Ba$_{2}$CeO$_{4}$ (space group Pbam, no. 55) was studied in HSE, where its calculated smallest direct band-gap energy E$_{g}$,dir equals 4.26 eV.
LiZr$_{2}$RhIrCuSn$_{2}$ (space group P3m1, no. 156) was studied in r2SCAN+rVV10, where its calculated band gap E$_{g}$ equals 0.00 eV.
LiTi$_{2}$O$_{4}$ spinel was studied in r²SCAN, where its formation energy equals -3.09 eV/atom.
Within r²SCAN, YSiH (space group Cmcm) (spin-orbit: if heavy) is found to have a ρ(300 K) for 8 nm × 8 nm wire (r2SCAN, SOC-corrected where applicable) of 30.7 μΩ·cm.
Within r2SCAN+U, CuMg(SO$_{4}$)$_{2}$ (space group P2$_{1}$/c, no. 14) is found to have a site magnetic moment (max.) of 0.75 μ_B, a magnetization of 0.00 T and a min(E$_{non}$-FM) − E$_{FM}$ of -7 meV per magnetic atom.
Within r2SCAN+rVV10, ordered Mg$_{0.75}$Hg$_{0.25}$Te (space group P-4m2, no. 115) is found to have a modulus of elasticity in shear of 13 GPa and an elastic modulus of 35 GPa.
FeGa$_{2}$Al (space group P-42$_{1}$m, no. 113) (temperature: 300) was studied in r²SCAN, where its maximum directional lattice thermal conductivity at 300 K from the Boltzmann transport equation with r2SCAN equals 6.54 W m-1 K-1, its lattice contribution to the thermal conductivity at 300 K (directional average, single isotope per element, r2SCAN + BTE) equals 6.17 W m-1 K-1, its relative weight of four-phonon processes in the scattering of heat-conducting phonons at 300 K (r2SCAN Boltzmann transport) equals 5.5 %, its phonon mean free path at 50% cumulative lattice thermal conductivity at 300 K (BTE, r2SCAN) equals 73.3 nm, its lattice thermal conductivity along the a axis at 300 K from the Boltzmann transport equation with r2SCAN equals 6.54 W m-1 K-1 and its b-axis lattice thermal conductivity at 300 K from the Boltzmann transport equation with r2SCAN equals 6.54 W m-1 K-1.
Within r²SCAN, Li2ScAlS4 (space group C2) is found to have an ion-clamped dielectric constant of 5.94, a lowest zone-center optical phonon frequency of 122 cm-1, a highest phonon frequency at Γ with the non-analytical term correction of 473 cm-1 and a mean wavenumber of the polar vibrational modes of 186 cm-1.
Within r2SCAN+rVV10, CsRb2Ag2GaSeS3 (space group P21/c) is found to have a formation energy of -0.96 eV/atom.
Within r2SCAN, for the best-conducting or the mean polarisation, Na$_{4}$Li$_{2}$GeSbS$_{2}$ (space group I4/mmm, no. 139) (wavelength: 633, thickness: 10) is found to have a ħω_p of the lowest plasmon (most conductive polarisation or polarisation average) of 3.03 eV and an interband onset energy (interband ε₂ = 1, best-conducting or average polarisation) of 0.39 eV.
Within r²SCAN, Ba$_{2}$MoO$_{5}$ (space group P2$_{1}$2$_{1}$2$_{1}$, no. 19) is found to have a modulus of elasticity in shear of 40 GPa and an elastic modulus of 100 GPa.
Within r²SCAN, BaMg$_{3}$GeN$_{4}$ (space group Cm, no. 8) is found to have an ion-clamped dielectric constant of 5.58, a lowest zone-center optical phonon frequency of 89 cm-1 and a highest phonon frequency at Γ with the non-analytical term correction of 769 cm-1.
Within r²SCAN, MgIr$_{8}$Al$_{7}$ (space group P4/mmm, no. 123) is found to have a bulk elastic modulus of 239 GPa.
Ba$_{6}$IrPt (space group R3, no. 146) was studied in isotropic Eliashberg theory in r2SCAN, where its isotropic Eliashberg T$_{c}$ (r2SCAN) equals 0.0 K.
Zr8O15 (space group P1) was studied in r2SCAN with independent particles and G0W0's gap, where its polarization anisotropy of the absorption onset equals 0.21 eV, its ε$_{∞}$ (IPA) equals 5.08, its photovoltaic efficiency limit for an absorber thickness of 500 nm equals 11.9 % and its optical absorption coefficient α at 230 nm equals 20.79 per μm.
Within r2SCAN's bands fitted to HSE06's (with spin-orbit coupling), Sr$_{3}$BiN (space group P6$_{3}$/mmc, no. 194) (temperature: 600, bands: hse06, carriers: holes, doping: 19) is found to have a band gap used in the calculation (HSE06 with spin-orbit coupling) of 0.76 eV.
Ti$_{3}$Mn$_{3}$GaGe$_{2}$ (space group P-62m, no. 189) was studied in r²SCAN, where its formation energy equals -0.54 eV/atom.
Within r²SCAN, Hf$_{4}$NH$_{5}$ (space group R3m, no. 160) is found to have a formation energy of -0.80 eV/atom.
Within r²SCAN, CuPdTe (space group Pnma, no. 62) is found to have a ρ of 8.96 g/cm3, a signed distance to the hull of all other phases (positive above) of 98 meV atom⁻¹, a cohesion energy of 3.57 eV/atom and a DOS at the Fermi level of 0.52 per eV per atom.
The (110) surface of SrNiO3 (space group C2/c) (no spin) was studied in r2SCAN+U+rVV10, where its surface energy γ equals 1.12 J/m2.
SrNdGaGeO$_{6}$ (space group P-1, no. 2) (wavelength: 248, thickness: 2000, diameter: 50, bias: 3, gap: G0W0, bands: semilocal) was studied in AMSET (on r2SCAN's bands), where its photodiode electron mobility μ$_{n}$ equals 114.3 cm²/Vs and its photodiode hole mobility μ$_{h}$ equals 9.9 cm²/Vs.
Within r2SCAN with independent particles and HSE06's gap, where absorption reaches 1 per μm, Li$_{6}$Zn$_{2}$In$_{4}$Ga$_{8}$Se$_{12}$S$_{5}$ (space group P-3m1, no. 164) (remark: 0.44 eV above the gap) is found to have an absorption onset (α = 1 μm⁻¹) of 1.90 eV.
Within strained cells' stresses (r2SCAN+rVV10), AuSi2P3 (space group Cc) (temperature: 600, bands: hse06, carriers: electrons, doping: 19) is found to have an input longitudinal modulus for the AMSET calculation of 177 GPa.
Within GGA-PBEsol, the (100) facet of ordered Hf$_{0.5}$Ti$_{0.5}$N (space group I4$_{1}$/amd, no. 141) is found to have a surface energy γ of 1.55 J/m2.